Task: estimate the HSE06 result for B_Si (site 3 of 5) in Sn3Ge4Si5 in Pm, no. 6 (1 out of 10).
Answer: calculated maximum bandgap in the neighbourhood of the Fermi energy 0.253 eV and calculated highest occupied to lowest unoccupied eigenvalue gap 0.000 eV

Task: estimate the HSE06 result for In4SiS4 in Cc, no. 9.
Answer: calculated maximum bandgap in the neighbourhood of the Fermi energy 1.092 eV and calculated highest occupied to lowest unoccupied eigenvalue gap 1.092 eV

Q: What does HSE06 give for Se_i^{0} in Li2MnSnSe4 in I-4, no. 82 (calculated in a cell of 32 atoms)?
A: The calculated maximum bandgap in the neighbourhood of the Fermi energy is 1.658 eV, the calculated highest occupied to lowest unoccupied eigenvalue gap is 1.658 eV, the total magnetic moment per cell is 0.000 μB and the maximum spin magnetic moment on a single atom is 4.479 μB.
In experiments on undoped Li2MnSnSe4 (orthorhombic), the band gap is 2.03 eV.

Task: estimate the HSE06 result for K3NbSe2Te2 in Fmm2, no. 42.
Answer: calculated maximum bandgap in the neighbourhood of the Fermi energy 1.960 eV and calculated highest occupied to lowest unoccupied eigenvalue gap 1.960 eV

Q: What does HSE06 give for a neutral vanadium-on-Co antisite in VCoGe in F-43m, no. 216 (calculated in a cell of 24 atoms)?
A: The calculated maximum bandgap in the neighbourhood of the Fermi energy is 0.787 eV and the calculated highest occupied to lowest unoccupied eigenvalue gap is 0.787 eV.

Q: What does HSE06+D3(BJ) give for SnPt3S4Se4 in P-3m1, no. 164?
A: The calculated maximum bandgap in the neighbourhood of the Fermi energy is 0.910 eV and the calculated highest occupied to lowest unoccupied eigenvalue gap is 0.910 eV.

Q: What does r2SCAN+D4 give for O_F in RaFAt in P4/nmm, no. 129 (1 out of 8)?
A: The calculated maximum bandgap in the neighbourhood of the Fermi energy is 3.263 eV and the calculated highest occupied to lowest unoccupied eigenvalue gap is 0.327 eV.

Q: What does DD-r2SCANH give for S_Se^{0} (next to 4 Zn) in Cd2Zn3S2Se3 in Cm, no. 8 (calculated in a cell of 30 atoms)?
A: The calculated maximum bandgap in the neighbourhood of the Fermi energy is 2.019 eV and the calculated highest occupied to lowest unoccupied eigenvalue gap is 2.019 eV.

Q: What does MS-B86bl give for Ge_O (5-fold site) in orthorhombic yttrium orthoaluminate (1 out of 24)?
A: The calculated maximum bandgap in the neighbourhood of the Fermi energy is 1.910 eV and the calculated highest occupied to lowest unoccupied eigenvalue gap is 1.431 eV.

Q: What does PBEsol give for AgInGeS4 in I-4, no. 82?
A: The calculated maximum bandgap in the neighbourhood of the Fermi energy is 1.520 eV and the calculated highest occupied to lowest unoccupied eigenvalue gap is 1.520 eV.

Task: estimate the HSE06 result for P substituting for S (site 2 of 2) in Pb4S3Te in Cmmm (1 in 12).
Answer: calculated maximum bandgap in the neighbourhood of the Fermi energy 0.314 eV and calculated highest occupied to lowest unoccupied eigenvalue gap 0.000 eV

Q: What does HSE06+D3(BJ) give for Ta_Ga in beta-gallium(II) sulfide (1 out of 16) (remark: doubtful)?
A: The calculated maximum bandgap in the neighbourhood of the Fermi energy is 0.728 eV.
Measurements on undoped GaS (P63/mmc) find a band gap of 2.5 eV.